DFT results

Compound  System  Functional  Remark  Minimum adsorbate–surface N–Ru distance [Å]  N–H bond length in the adsorbate [Å]
NH3 on the (10-15) surface of ruthenium precovered with 8.9 oxygen atoms per nm²  in-plane cell area 1.35 nm²  rev-vdW-DF2  the layer rearranges into a higher form than its reference, and a lower one may exist; the search may have missed a lower arrangement of the layer  2.18  1.03